At the PBEsol level, Cu3AgZn2Si2Te8 (space group C2, monoclinic) shows an energy of mixing from Cu2ZnSiTe4 and Ag2ZnSiTe4 in the I-42m structure of 3.816 meV/atom.